At the DD-RSH-CAM with spin-orbit coupling level, CdKAs (P6_3/mmc) shows a theoretical band-gap energy of 0.56 eV.
At the r2SCAN+U level, ordered inverse spinel VMg2O4 (P4_122) shows a theoretical band-gap energy of 1.04 eV.